Calculations on a Hf atom (bonded to 4 N, and to O of the surface) of intact adsorbed Hf(NEtMe)4 on amorphous SiO2 with 4.1 OH per nm² (coverage 0.69 per nm²) with r2SCAN+rVV10 (remark: one small patch, and a learned potential made the glass; the surface is metastable, as it has a lower form; at best metastable, as a reacted form is lower) yield a minimum Hf–N bond length of 2.03 Å, a longest Hf-N bond distance of 2.29 Å, an adsorbate–surface Hf–O bond length of 2.25 Å and a height above the topmost non-hydrogen atom of the adsorbate-free surface of 1.1 Å. Calculations on solid Al2(C12H26N2O2)2(Me)2 (C12H26N2O2 has SMILES CN(C)CCN(CC(C)(C)[O-])CC(C)(C)[O-]) (molecular crystal, sp. gr. P21/c, Z(primitive) = 2) with rev-vdW-DF2 yield an average Al–O bond length of 1.850 Å, an average Al–C bond length of 1.983 Å, an average Al–N bond length of 2.275 Å, a shortest intermolecular H···H distance of 2.15 Å, a closest approach of nitrogen and hydrogen atoms in different molecules of 2.70 Å and a closest approach of carbon and hydrogen atoms in different molecules of 2.88 Å. With r2SCAN-D4//ωB97X-D3(BJ), we obtain for dissociative electron attachment to gas-phase SiF$_{2}$(NH$_{2}$)$_{2}$ forming NH$_{2}$⁻ and SiF$_{2}$(NH$_{2}$) (remark: not checked against measurements) a thermochemical threshold E$_{th}$(0 K) of 4.19 eV. Calculations on the reaction O-H* + Hf(MeCp)2Me(OMe) → O-Hf(MeCp)2Me* + MeOH (Hf(MeCp)2Me(OMe) = methoxo(methyl)bis(methylcyclopentadienyl)hafnium) on hydroxylated ZrO$_{2}$($\bar{1}$11) in the monoclinic phase, with 4.5 bridging OH/nm² (1.33 nm² supercell, gas pressure 10 Pa) with transition-state theory on r2SCAN+rVV10 (remark: this method missed its lab check on sticking probabilities; a lower path may exist; includes a rearrangement of the surface) yield a log10 of the net rate per site in s⁻¹ at 150 °C, ignoring competing reactions of 4.1, a log10 of the net rate per site in s⁻¹ at 250 °C, ignoring competing reactions of 4.1, a log10 of the net rate per site in s⁻¹ at 350 °C, ignoring competing reactions of 3.6 and a log10 of the net rate per site in s⁻¹ at 450 °C, ignoring competing reactions of 2.8. Calculations on an In atom (neighbours O at 2.05, 2.06, 2.14, 2.23 and 2.25 Å; nearest metal Zn at 3.09 Å; 4.46 Å from the defect) at an O vacancy holding two H (charge +1; as two H on metals; the missing O was bonded to 2 In and 1 Zn; nearest metals Zn at 1.8 Å, In at 2.1 Å, In at 2.2 Å, In at 3.2 Å and In at 3.4 Å) in amorphous oxide of In and Zn in the atomic ratio 1:1 with LAK on r2SCAN geometries (remark: a learned potential made the glass; the structure isn't a minimum in HSE06; the isotropic part lacks core polarization; this form is never the stable one in HSE06) yield a ¹¹⁵In isotropic hyperfine coupling constant of -31.2 MHz, a smallest-magnitude eigenvalue of the In-115 hyperfine matrix of -30.2 MHz, a principal hyperfine parameter A$_{ii}$ of ¹¹⁵In (second largest in magnitude) of -31.5 MHz and a strongest principal hyperfine coupling to the indium-115 nucleus of -32.0 MHz. Calculations on SiH3OC(CH3)(CHC(CH3)(O)) adsorbed on Sc/Si-terminated ScSi(010) (axes c < a < b) with detailed balance with unit sticking on RPBE//rev-vdW-DF2 (remark: the same calculation in rev-vdW-DF2 missed its lab check on binding energies; the program warned about an electronic state; a lower, chelated state may have been missed) yield a log10 of the desorption rate constant in s⁻¹ at 200 °C of 1.4, a log10 of the desorption rate constant in s⁻¹ at 300 °C of 4.7 and a log10 of the desorption rate constant in s⁻¹ at 400 °C of 6.9. With HSE06-D3(BJ)//r2SCAN+rVV10, we obtain for the ligand transfer O* + COF2 → O-COF* + F*, which hands F to a top Hf atom (originally bonded to 6 O) on clean ($\bar{1}$11) facet of m-HfO$_{2}$ (1.31 nm² surface cell) (remark: not checked against measurements) an E$_{ads}$ before reaction (negative = bound) of -0.70 eV and an energy of the product relative to the separated reactants of -3.00 eV. Calculations on an O atom (of a hydroxyl; neighbours Ga at 1.93 Å (which has 4 O), In at 2.22 Å (5 O); H at 0.974 Å; 0.97 Å from the defect) at interstitial H (charge -1; as a hydroxyl; nearest metals In at 2.6 Å, Ga at 2.6 Å, Ga at 3.1 Å, In at 3.3 Å and Ga at 3.4 Å) in amorphous InGaZnO4 of low density (5.53 g/cm³) with HSE06 ΔSCF on r2SCAN geometries (remark: a learned potential made the glass; metals trap two of the electrons, and in HSE06 such forms are almost never as stable as charge +1; without the cell's charged background, about 0.2 eV higher per unit of positive charge) yield a core-electron binding energy shift ΔCEBE of O 1s from the O mean in the defect-free film of 2.09 eV. With r2SCAN with semicore states, we obtain for a Zn atom (bonded to 4 O at 1.90 to 2.23 Å) in amorphous In-Ga-Zn oxide (In:Ga:Zn = 1:1:2) (defect-free, quenched sample 3) (remark: such values missed their lab check; a learned potential made the glass; the sign means little, as η is near 1) a nuclear quadrupole coupling constant C_Q of ⁶⁷Zn of -34.0 MHz. Calculations on the reaction Cl(g) → Cl(surface) on GaAs(110) + 1.5 Cl/nm² (adsorbed on the bare surface) (1.35 nm² surface cell) with HSE06//r2SCAN+rVV10 (remark: r2SCAN+rVV10 missed its lab check on metals) yield a mean reaction energy between zero coverage and this coverage of -2.78 eV. Calculations on gaseous ZnEt⁺ (singlet, cation of: ethylzinc) with ωB97X-D3(BJ) yield a center–ligand internuclear distance R(Zn–C) of 2.019 Å. Calculations on Sn at the Σ5 (310)[001] symmetric tilt grain boundary in bcc Mo (1.27 solute atoms per nm²) with RPBE (remark: the same calculation in r2SCAN missed its lab check) yield a segregation energy at the most stable site, relative to the most stable site in bulk Mo (negative = bound) of -0.67 eV. With r2SCAN+rVV10 on r2SCAN geometries, we obtain for (111) cleavage with Cr replacing Cu atoms at the fracture plane in cubic Cu (copper) [Fm$\bar{3}$m] (chromium sheet concentration 4.52/nm², equivalent to 1 in every 4 primitive planar cells, neutral supercell, split at an interlayer distance of 2.06 Å) (remark: not checked against measurements) a rigid ΔW$_{sep}$ per Cr atom (doped minus pure crystal) of -0.02 eV, a σ$_{max}$ of the rigid traction–separation curve (estimated at the r²SCAN peak position) of 23.9 GPa and a relative change in peak traction compared with the pure crystal, estimated at the r2SCAN peak opening of -0.8 %. With r2SCAN + Boltzmann transport with a constant relaxation time, we obtain for YZnSn2 [P4/nmm] (r2SCAN structure) (remark: this method missed its lab check on Hall coefficients for a constant mean free path) an ordinary Hall effect (OHE) coefficient in a weak a-axis magnetic field at 295 K (negative for electrons) of 0.657 ×10⁻¹⁰ m³/C, a R$_{H}$ (ordinary, B → 0, B ∥ c, T = 295 K, negative if electron-like) of 0.968 ×10⁻¹⁰ m³/C and a direction-averaged ordinary low-field Hall coefficient R$_{H}$ at 295 K (negative for electrons) of 0.761 ×10⁻¹⁰ m³/C. Calculations on 4H-SiC:N (P63mc, 1.56% of C sites, [N] = 7.6×10²⁰ cm⁻³) (neutral dopants periodically arranged on quasi-cubic sites (4 Si neighbors, symmetry 3m), undoped lattice constants from r2SCAN, SOC omitted) with TASK on r2SCAN geometries (remark: the same calculation in HSE06 missed its lab check; another form is close in energy, and other methods may prefer it) yield an electron optical effective mass of 0.404 m_e and an unscreened plasma frequency of 1.61 eV. With rev-vdW-DF2, we obtain for the band of the antisymmetric C-H stretch of CH3 bonded to N (the higher in wavenumber of 2 such; one mode per cell) at the reacting site after the step N-H* + Hf(NEtMe)4 → N-Hf(NEtMe)3* + HNEtMe on β-Si$_{3}$N$_{4}$(0001) with 6.0 NH$_{2}$/nm² and 6.0 NH/nm² (cell area 1.5 nm²) (remark: such values missed their lab check in r2SCAN+rVV10; the product may have lower forms) a band position (harmonic approximation) of 2977 cm⁻¹. Calculations on a Mn-for-C substitution in 4H-SiC [P6_3mc, no. 186] (4H polytype, quasi-cubic (k) C site, charge +2, 3 unpaired electrons, Mn relaxed off the site, like an interstitial beside a vacancy, no free-carrier scattering, averaged over directions) with HSE06 (partly with r2SCAN force constants) + T-matrix and Boltzmann transport (remark: the same calculation in r2SCAN missed its lab check on dopants that give free carriers; the defect's scattering is probably a little low; leaves out scattering by the defect's spin or reorientation; rough, as it's largely extrapolated to long waves; from a small supercell, whose images affect the defect strongly) yield a lattice thermal conductivity (LTC) with 1 × 10^21 defects/cm^3 at T = 300 K of 59.0 W/m·K. With GGA-PBEsol, we obtain for a Co cluster of 2 atoms on θ-TaN(0001) with the next N layer fully replaced by NH (most stable configuration found, no reaction with the surface) (remark: the same calculation in r2SCAN+rVV10 missed its lab check; rests on an intact structure that is metastable against reacting with the surface; an idealized termination) a binding energy per atom relative to isolated adatoms (positive = bound) of -0.48 eV, a detachment energy of one atom to an isolated adatom of -0.96 eV, an energy per atom above the bulk-metal reference of 2.69 eV and a binding energy per atom relative to free atoms (positive = bound) of 3.13 eV. Calculations on gaseous WOF4 (10 Pa in 100 Pa of N2) with r2SCAN-D4//PBE0-D3(BJ) (remark: not checked against measurements) yield a log10 of the fraction of formula units in monomeric form at equilibrium at 100 °C of 0.0, a log10 of the fraction of formula units in monomeric form at equilibrium at 200 °C of 0.0, a log10 of the fraction of formula units in monomeric form at equilibrium at 300 °C of 0.0 and a log10 of the fraction of formula units in monomeric form at equilibrium at 400 °C of 0.0. With r2SCAN+rVV10, we obtain for the band of the rock of SiH3 bonded to Si (mixed with the antisymmetric Si-C stretch of C bonded to four Si; rock of SiH2 bonded to C and Si; the higher in wavenumber of 2 such; one mode per cell) at the reacting site after the step Si2H6(g) → Si2H5* + H* (at the two atoms of one dimer (bare Si and bare C)) on Si(001)-2×1 surface without adsorbates (cell area 2.4 nm²) (remark: the product may have lower forms; less sure, as it couples to atoms that were held) a band position (harmonic approximation) of 527 cm⁻¹ and a harmonic wavenumber ν̃ of the deuterated analogue (D instead of H) of 424 cm⁻¹. Calculations on the reaction F* + MoOCl4 → MoOFCl4* (bound by one of its O in the place of that F) on amorphous Al$_{2}$O$_{3}$ surface with 7.2 F atoms per nm² (1.11 nm² supercell) with ωB97M-V//r2SCAN+rVV10 (remark: not checked against measurements; one patch of a glass that a learned potential made; the slab has a lower form) yield an energy of the adsorbed products relative to the separated reactants of -0.43 eV. With r2SCAN + Boltzmann transport, we obtain for fcc Rh(110) with 16.3 O atoms per nm², deposited at random and annealed (mean of 2 samples, 123 Å² surface cell) (remark: this method missed its lab check; a lower electronic state was found but not used) a diffuse scattering fraction 1 - p (0 for specular scattering) of 0.901, a surface-scattering contribution to the resistivity–thickness product per surface, thick-film limit, averaged over current directions of 5.38 μΩ cm nm, a one surface's contribution to (ρ − ρ$_{0}$)d in a thick film with current along [1$\bar{1}$0] of 4.25 μΩ cm nm and a one surface's contribution to (ρ − ρ$_{0}$)d in a thick film with current along [001] of 6.50 μΩ cm nm. Calculations on wurtzite-type AlN with zinc substituted on 16.7% and titanium on 16.7% of the cation sites (unstressed, disorder represented by a single Al$_{32}$Zn$_{8}$Ti$_{8}$N$_{48}$ quasirandom cell) with r²SCAN (remark: the same calculation in r2SCAN+rVV10 missed its lab check) yield an electronic dielectric constant in the basal plane of 5.26 and an out-of-plane optical dielectric constant (parallel to c) of 5.56. With ωB97M(2) with measured sublimation enthalpies, we obtain for the reaction Ru(cymene)(tmm)(g) + 4 CH3CH(CH3)OH(g) → Ru(s) + 4 CH3C(CH3)O(g) + 7 C2H4(g) (cymene: p-cymene, tmm: trimethylenemethane) (remark: the same calculation in ωB97M-V missed its lab check) a ΔH(298 K) of reaction of 5.14 eV.